| Crystal | System | Theory | Result |
|---|---|---|---|
| polar orthorhombic (Pca21) ZrO2 with Ga on 6.25% of the cation sites and F on 3.12% of the anion sites | stress-free, one quasi-random Zr30Ga2O62F2 cell | r2SCAN+rVV10 | effective coordination of Ga atoms 4.6; average bond length of Ga 1.957 Å; effective coordination of Zr atoms 6.6; average bond length of Zr 2.140 Å; effective coordination of O atoms 3.3; average bond length of O 2.128 Å |
| layered hexagonal GaN alloyed with Lu (25% of the cation sublattice), flat layers imposed | fully relaxed Ga36Lu12N48 supercell, one special quasi-random structure | r2SCAN+rVV10 | effective coordination of Ga atoms 3.7; average bond length of Ga 1.980 Å; effective coordination of Lu atoms 4.7; average bond length of Lu 2.202 Å; effective coordination of N atoms 3.8; average bond length of N 2.024 Å |
| Zn+Ti co-substituted rocksalt GaN (cation-site fractions: 12.5% Zn, 12.5% Ti) | fully relaxed Ga36Zn6Ti6N48 supercell, one special quasi-random structure | r2SCAN+rVV10 | effective coordination of Ga atoms 5.9; average bond length of Ga 2.105 Å; effective coordination of Ti atoms 5.6; average bond length of Ti 2.071 Å; effective coordination of Zn atoms 5.9; average bond length of Zn 2.180 Å |
| zinc blende GaN doped with 8.33% Lu on the cation sites | fully relaxed Ga44Lu4N48 supercell, one special quasi-random structure | r2SCAN+rVV10 | effective coordination of Ga atoms 4.0; average bond length of Ga 1.951 Å; effective coordination of Lu atoms 4.0; average bond length of Lu 2.141 Å; effective coordination of N atoms 3.9; average bond length of N 1.960 Å |